- (011) Ca2NiWO6 surface (P21/c): r2SCAN+U surface energy 1.28 J/m²